MGGAC gives ordered MgPbS<sub>0.5</sub>Se<sub>1.5</sub> (P3m1) (in the unit cell of Mg<sub>2</sub>Hg<sub>2</sub>SSe<sub>3</sub>) a theoretical energy gap of 0.88 eV.